Computed values

We ran rev-vdW-DF2 on substitutional Cu on the Rh site 0.8 Å below the Si-terminated (011) surface of MnP-type RhSi (lattice constants ordered b < a < c) (remark: this method missed its lab check on pure metals) and found that its energy to replace one rhodium atom with copper using the elemental solids as reservoirs is 1.15 eV and its segregation energy relative to the equivalent site 3.3 Å below the surface (negative if this site is favored) is -0.31 eV.
When a (113) twin boundary containing interstitial H atoms in TiSi2 (Strukturbericht C54) (solute density 2.79 per nm², axis labels chosen so that a < b < c) is calculated with r2SCAN + Landauer transport (remark: this method missed its lab check on pure metals' clean boundaries; may not be converged), the added area-specific resistance vs. the undoped boundary is 0.21 fΩ m², the resistance-area product is 1.88 fΩ m², the mean reflection coefficient for electrons is 53.0 % and the Landauer conductance divided by cross-sectional area is 0.2820 ×10¹⁵ S/m².